{"compound": "L10 PtFe", "space_group": "P4/mmm", "system": "-3% biaxial strain in the (110) plane", "method": "PBEsol", "remark": "not the ground state", "strain perpendicular to the (110) plane [%]": 3.417}
{"compound": "SnSiC2", "space_group": "P-4m2", "system": "-3% biaxial strain in the (110) plane", "method": "PBEsol", "strain perpendicular to the (110) plane [%]": 2.393}